Within r2SCAN+rVV10, the (0 0 1) facet of Li3Ca2AlAs2Se2 [P2/m] is found to have a surface energy σ of 0.44 J m⁻². Ir3PtSn4 [P6_3/mmc] was studied in r2SCAN meta-GGA, where its shear modulus equals 60 GPa and its Young's modulus E equals 161 GPa. Within r2SCAN+rVV10, without spin-orbit coupling, over all directions, Mg2HgZnSe4 [I-42m] is found to have a CBM effective mass of 0.16 mₑ. ZnB2O4 [R-3] was studied in r2SCAN meta-GGA, where its computed min. direct gap equals 5.76 eV.